1. CsKAuP in P21/m: TASK calculated E_gap 1.5 eV
2. Cs2NaInBr6 in Fm-3m: DD-r2SCANH calculated minimum direct band gap 4.639 eV
3. GaAl3P2Sb2 in P-4m2, uniaxially strained by +2% along [001], zero transverse strain: r2SCAN (remark: doubtful) εs 12
4. Ga4AsPSb2 in I-4: SCAN+rVV10 conduction-band effective mass 0.04 m_0
5. Ba2LuO3F in P4/nmm: r2SCAN direction-averaged hole mass mh (harmonic mean) 1.469 m_0
6. KIn2TaSe4 in I-42m: WC cell volume per atom 29 Å³ per atom
7. HfIrCuAl in F-43m: MACE-MPA-0 (machine-learned potential) lowest Γ-point phonon frequency excluding acoustic modes (imaginary reported as negative) 91.79 1/cm
8. WAlO4 in C2/m, [100]–[010] shear strain: +3%: HSE06 (remark: without LO-TO splitting) maximum zone-center phonon frequency (no LO-TO splitting) 909 1/cm